{"compound": "Ag4Hg3Sn2Se9", "space_group": "P1", "method": "r2SCAN+rVV10", "hole effective mass mh* at 14° from [010] [m₀]": 0.47, "m*h (17° off [11−1]) [m₀]": 2.0, "m*h (13° off [111]) [m₀]": 3.6}